Simulation summary

According to DFT-PBEsol, a (010)-oriented orthorhombic Nb2O5 surface (No. 59) (d_slab = 19.3 Å) has an average nearest-neighbor distance of 1.864 Å, a distance between the top and bottom atomic planes of the slab of 17.42 Å and a shortest interatomic distance d_min of 1.791 Å.

At the DFT-PBEsol level, a (0001)-oriented rhombohedral Sc2O3 surface (No. 167) (d_slab = 9.4 Å) shows an average nearest-neighbor distance of 2.018 Å, a distance between the top and bottom atomic planes of the slab of 7.020 Å and a shortest interatomic distance d_min of 1.941 Å.

According to DFT-r2SCAN, a (100)-oriented orthorhombic PbSnSTe surface (No. 59) (d_slab = 8.7 Å) has an average nearest-neighbor distance of 2.738 Å, a distance between the top and bottom atomic planes of the slab of 6.702 Å and a shortest interatomic distance d_min of 2.609 Å.

According to DFT-PBEsol, the (010) surface of NbMnP (Pnma) (7.1 Å film) has an average nearest-neighbor distance of 2.371 Å, a distance between the top and bottom atomic planes of the slab of 5.498 Å and a shortest interatomic distance d_min of 2.255 Å.

According to DFT-PBE, a (010)-oriented orthorhombic GaAl2P3 surface (No. 44) (d_slab = 11.7 Å) has an average nearest-neighbor distance of 2.360 Å, a distance between the top and bottom atomic planes of the slab of 10.15 Å and a shortest interatomic distance d_min of 2.334 Å.

At the DFT-PBEsol level, a (0001)-oriented rhombohedral CoTiO3 surface (No. 148) (d_slab = 18.4 Å) shows an average nearest-neighbor distance of 1.892 Å, a distance between the top and bottom atomic planes of the slab of 16.70 Å and a shortest interatomic distance d_min of 1.824 Å.

At the rev-vdW-DF2 level, a sheet of orthorhombic Sb2Se3 (1L) shows an average nearest-neighbor distance of 2.729 Å, a distance between the outermost atomic planes of 6.329 Å, a unit cell dimension a of 4.013 Å and a lattice parameter b of 9.755 Å.

At the rev-vdW-DF2 level, a sheet of orthorhombic MnOF (No. 62) (2 monolayers) shows an average nearest-neighbor distance of 1.899 Å, a distance between the outermost atomic planes of 10.03 Å and an average interlayer spacing of 5.745 Å.

According to DFT-PBEsol, a (100)-oriented monoclinic ordered TiGe0.5Si1.5 surface (No. 5) (d_slab = 8.4 Å) has an average nearest-neighbor distance of 2.534 Å, a distance between the top and bottom atomic planes of the slab of 6.455 Å and a shortest interatomic distance d_min of 2.489 Å.

According to DFT-PBEsol, a (110)-oriented B3 TiC surface (d_slab = 10.0 Å) has an average nearest-neighbor distance of 1.984 Å, a distance between the top and bottom atomic planes of the slab of 8.143 Å and a shortest interatomic distance d_min of 1.958 Å.

According to DFT-PBEsol, a (10-10)-oriented delafossite CuScO2 surface (No. 166) (d_slab = 3.7 Å) has an average nearest-neighbor distance of 1.859 Å, a distance between the top and bottom atomic planes of the slab of 3.473 Å and a shortest interatomic distance d_min of 1.746 Å.

At the PBE+D3(BJ) level, a sheet of BiSb3SeTe5 (Cm) (1 layer) shows an average nearest-neighbor distance of 2.999 Å, a distance between the outermost atomic planes of 7.432 Å, a unit cell dimension a of 4.225 Å and a lattice parameter b of 7.320 Å.

At the DFT-PBEsol level, a (010)-oriented monoclinic AlBN2 surface (No. 8) (d_slab = 4.1 Å) shows an average nearest-neighbor distance of 1.566 Å, a distance between the top and bottom atomic planes of the slab of 2.876 Å and a shortest interatomic distance d_min of 1.443 Å.

According to DFT-PBE, the (11-20) surface of Al5PAs3Sb (R3m) (6.1 Å film) has an average nearest-neighbor distance of 2.457 Å, a distance between the top and bottom atomic planes of the slab of 5.034 Å and a shortest interatomic distance d_min of 2.333 Å.

According to DFT-PBE, a (11-20)-oriented trigonal InGa2PSb2 surface (No. 156) (d_slab = 8.7 Å) has an average nearest-neighbor distance of 2.561 Å, a distance between the top and bottom atomic planes of the slab of 7.732 Å and a shortest interatomic distance d_min of 2.347 Å.

According to DFT-PBEsol, a (010)-oriented orthorhombic Ga3PAs2 surface (No. 44) (d_slab = 11.8 Å) has an average nearest-neighbor distance of 2.380 Å, a distance between the top and bottom atomic planes of the slab of 10.36 Å and a shortest interatomic distance d_min of 2.328 Å.

At the DFT-PBE level, a (10-10)-oriented trigonal ZrTi2N3 surface (No. 164) (d_slab = 8.0 Å) shows an average nearest-neighbor distance of 2.035 Å, a distance between the top and bottom atomic planes of the slab of 6.835 Å and a shortest interatomic distance d_min of 1.942 Å.

According to DFT-PBE, a (0001)-oriented trigonal Pt2Al3 surface (No. 164) (d_slab = 10.5 Å) has an average nearest-neighbor distance of 2.561 Å, a distance between the top and bottom atomic planes of the slab of 8.747 Å and a shortest interatomic distance d_min of 2.519 Å.

According to DFT-PBEsol, the (001) surface of orthorhombic PtSi (Pnma) (5.9 Å film) has an average nearest-neighbor distance of 2.398 Å, a distance between the top and bottom atomic planes of the slab of 4.826 Å and a shortest interatomic distance d_min of 2.375 Å.

According to DFT-PBE, a sheet of Hf4S3Te4Se has an average nearest-neighbor distance of 2.662 Å, a distance between the outermost atomic planes of 3.937 Å, a unit cell dimension a of 3.806 Å, a lattice parameter b of 13.20 Å, an average distance from Se to its 3 nearest neighbors of 2.675 Å and an average distance from Te to its 3 nearest neighbors of 2.904 Å.

At the DFT-r2SCAN level, the (110) surface of AuIn2 (Fm-3m) (11.6 Å film) shows an average nearest-neighbor distance of 2.827 Å, a distance between the top and bottom atomic planes of the slab of 9.640 Å and a shortest interatomic distance d_min of 2.781 Å.

At the DFT-PBEsol level, a (100)-oriented orthorhombic VMoCo2Si2 surface (No. 31) (d_slab = 5.3 Å) shows an average nearest-neighbor distance of 2.295 Å, a distance between the top and bottom atomic planes of the slab of 4.133 Å and a shortest interatomic distance d_min of 2.216 Å.

According to DFT-PBEsol, the (100) surface of Cs5ClBr4 (I4/m) (11.3 Å film) has an average nearest-neighbor distance of 3.447 Å, a distance between the top and bottom atomic planes of the slab of 10.12 Å and a shortest interatomic distance d_min of 3.372 Å.

At the DFT-r2SCAN level, a (001)-oriented cubic RhTe2 surface (No. 205) (d_slab = 12.9 Å) shows an average nearest-neighbor distance of 2.635 Å, a distance between the top and bottom atomic planes of the slab of 11.48 Å and a shortest interatomic distance d_min of 2.584 Å.